Simulation summary

hydroxylated α-cristobalite SiO2(101) with 4.9 single silanols per nm², reaction O-Ru(C5H5)* + H2O + H2O → O-Ru(OH)* + CpH + H2O (co-reactant's ligand exchange; following O-H* + RuCp2 → O-Ru(C5H5)* + CpH; the grafted Ru is bonded to one O and one OH of the surface), in-plane supercell area 1.63 nm² by RPBE//r²SCAN+rVV10 (remark: not checked against measurements) → coadsorption energy of the two molecules prior to reaction (negative when bound) -0.67 eV, E_rxn (separated products vs. separated reactants) 2.56 eV, reaction energy from separated reactants to separated products, best site found 2.13 eV
Si(100)-(2×1), with one NH2 and one H on each dimer, and every NH2 on the same side of the row, etch step (*Si)2(*SiH)Si(NH2) + H2O(g) + H2O(g) → (*Si)2(*SiH)Si(OH) + H2O(g) + NH3(g) (H2O replacing NH2, with a second H2O as the proton's relay), 1.18 nm² cell by r²SCAN+rVV10 (remark: not checked against measurements) → coadsorption energy E_coads of both reactant molecules (negative = bound) -1.16 eV, energy of reaction for infinitely separated reactants and products -0.43 eV, final-state energy relative to the separated reactants (products still adsorbed) -1.12 eV, combined desorption energy of the two volatile products 0.69 eV
β-Si3N4(0001) with 6.0 NH2 and 6.0 NH per nm², reaction N-AlMe2* + NH3 + NH3 → N-AlMe(NH2)* + CH4 + NH3 (co-reactant's ligand exchange; following N-H* + AlMe3 → N-AlMe2* + CH4; the grafted Al is bonded to one N and two NH2 of the surface), 1.50 nm² cell by rev-vdW-DF2//r²SCAN+rVV10 (remark: not checked against measurements) → coadsorption energy of the two molecules prior to reaction (negative when bound) -0.71 eV, reaction energy from separated reactants to separated products, best site found -1.23 eV